formula, symmetry, system, theory, remark, result
GeHgK2Se4, I-42m, -, DFT-r2SCAN, -, formation energy per atom -0.8 eV per atom
Na3TeH, Pm-3m, "Bi substituting for Te, 1 in 8", DFT-PBEsol, -, net spin magnetisation per cell 1 μB; largest single-site spin moment (m_max) 0.462 μB
Ga4GeSb2Te, I-42m, "(100)-oriented surface, 9.0 Å film", DFT (LDA), doubtful: the gap is so narrow that the bands may be crossed or inverted, calculated E_g^dir 0.143 eV
CoCuCrS4, P222, -, r²SCAN+rVV10, doubtful, average DOS within approximately ±0.4 eV of the Fermi level 0.344 states/eV per atom; spin polarization near E_F -93.14 %; G_Hill 16.00 GPa; Young's modulus (Voigt–Reuss–Hill average) 40.56 GPa; highest Γ-point phonon frequency of the simulation cell 475.1 cm^-1; largest single-site spin moment (m_max) 1.938 μB